First-principles data

## K2SrIn7 [Cmcm], r2SCAN structure, axes a < b < c
LAK + Boltzmann transport with a constant mean free path results
remark: the same calculation in r2SCAN missed its lab check
295 K ordinary Hall coeff. (low field, B along a, − for electrons, + for holes): -6.98 ×10⁻¹⁰ m³/C
ordinary Hall effect (OHE) coefficient in a weak b-axis magnetic field at 295 K (negative for electrons): 12.8 ×10⁻¹⁰ m³/C
weak-field ordinary Hall constant at 295 K for a c-axis field (positive if hole-like): 13.0 ×10⁻¹⁰ m³/C
ordinary ⟨RH⟩ (295 K, B → 0, orientation average): 6.27 ×10⁻¹⁰ m³/C

## LaPt2B [P6222], r2SCAN structure
r²SCAN + Boltzmann transport with a constant relaxation time results
remark: this method missed its lab check on Hall coefficients for a constant mean free path; a component's sign depends on the scattering that is assumed
295 K ordinary Hall coeff. (low field, B along a, − for electrons, + for holes): -3.65 ×10⁻¹⁰ m³/C
weak-field ordinary Hall constant at 295 K for a c-axis field (positive if hole-like): -23.3 ×10⁻¹⁰ m³/C
ordinary ⟨RH⟩ (295 K, B → 0, orientation average): -10.2 ×10⁻¹⁰ m³/C

## Nb2InC MAX phase [P63/mmc], r2SCAN structure
r²SCAN + Boltzmann transport with a constant mean free path results
remark: this method missed its lab check
295 K ordinary Hall coeff. (low field, B along a, − for electrons, + for holes): -1.35 ×10⁻¹⁰ m³/C
weak-field ordinary Hall constant at 295 K for a c-axis field (positive if hole-like): -0.037 ×10⁻¹⁰ m³/C
ordinary ⟨RH⟩ (295 K, B → 0, orientation average): -0.916 ×10⁻¹⁰ m³/C

## BaPt [P63/mmc], r2SCAN structure
PBEsol + Boltzmann transport with a constant mean free path results
remark: the same calculation in r2SCAN missed its lab check; a component's sign depends on the scattering that is assumed
295 K ordinary Hall coeff. (low field, B along a, − for electrons, + for holes): -10.7 ×10⁻¹⁰ m³/C
weak-field ordinary Hall constant at 295 K for a c-axis field (positive if hole-like): 11.7 ×10⁻¹⁰ m³/C
ordinary ⟨RH⟩ (295 K, B → 0, orientation average): -3.26 ×10⁻¹⁰ m³/C

## La₃Pd₄Si₄ [Immm], r2SCAN structure, axes a < b < c
r²SCAN with spin–orbit coupling + Boltzmann transport with a constant relaxation time results
remark: the same calculation in r2SCAN missed its lab check on Hall coefficients for a constant mean free path; so anisotropic that a polycrystal's value can lie far from the mean
295 K ordinary Hall coeff. (low field, B along a, − for electrons, + for holes): 4.08 ×10⁻¹⁰ m³/C
ordinary Hall effect (OHE) coefficient in a weak b-axis magnetic field at 295 K (negative for electrons): 1.47 ×10⁻¹⁰ m³/C
weak-field ordinary Hall constant at 295 K for a c-axis field (positive if hole-like): -2.25 ×10⁻¹⁰ m³/C
ordinary ⟨RH⟩ (295 K, B → 0, orientation average): 1.10 ×10⁻¹⁰ m³/C

## ScNiSi₃ [Cmmm], r2SCAN structure, axes c < a < b
PBEsol + Boltzmann transport with a constant relaxation time results
remark: the same calculation in r2SCAN missed its lab check on Hall coefficients for a constant mean free path; a component's sign depends on the scattering that is assumed; so anisotropic that a polycrystal's value can lie far from the mean
295 K ordinary Hall coeff. (low field, B along a, − for electrons, + for holes): -0.522 ×10⁻¹⁰ m³/C
ordinary Hall effect (OHE) coefficient in a weak b-axis magnetic field at 295 K (negative for electrons): 2.61 ×10⁻¹⁰ m³/C
weak-field ordinary Hall constant at 295 K for a c-axis field (positive if hole-like): -0.052 ×10⁻¹⁰ m³/C
ordinary ⟨RH⟩ (295 K, B → 0, orientation average): 0.679 ×10⁻¹⁰ m³/C

## LaRu₃B₂ [P6/mmm], r2SCAN structure
HSE06 + Boltzmann transport with a constant mean free path results
remark: the same calculation in r2SCAN missed its lab check
295 K ordinary Hall coeff. (low field, B along a, − for electrons, + for holes): 0.928 ×10⁻¹⁰ m³/C
weak-field ordinary Hall constant at 295 K for a c-axis field (positive if hole-like): 0.913 ×10⁻¹⁰ m³/C
ordinary ⟨RH⟩ (295 K, B → 0, orientation average): 0.923 ×10⁻¹⁰ m³/C

## Heusler LuNi₂Sn, r2SCAN structure
HSE06 + Boltzmann transport with a constant relaxation time results
remark: the same calculation in r2SCAN missed its lab check on Hall coefficients for a constant mean free path
weak-field ordinary Hall coefficient at 295 K: 3.83 ×10⁻¹⁰ m³/C